{"formula": "LiZr2Sb3", "sg": "P-4m2", "xc": "r2SCAN+rVV10", "bulk modulus [GPa]": 84}
{"formula": "Zn2SiSe4", "sg": "I-4", "xc": "DFT (r2SCAN)", "bulk modulus [GPa]": 47}
{"formula": "AlMn4V3", "sg": "Im-3m", "xc": "r2SCAN+rVV10", "bulk modulus [GPa]": 106}
{"formula": "Al2C", "sg": "P63/mmc", "xc": "DFT (r2SCAN)", "bulk modulus [GPa]": 131}
{"formula": "MnCs2S2", "sg": "Ibam", "xc": "DFT (r2SCAN)", "bulk modulus [GPa]": 22}
{"formula": "CsCl-type ZnLa", "xc": "r2SCAN+rVV10", "bulk modulus [GPa]": 51}
{"formula": "HfSe5", "sg": "Cmcm", "xc": "r2SCAN+D4", "bulk modulus [GPa]": 28}
{"formula": "Gd5C2Cl9", "sg": "P21/c", "xc": "DFT (r2SCAN)", "bulk modulus [GPa]": 17}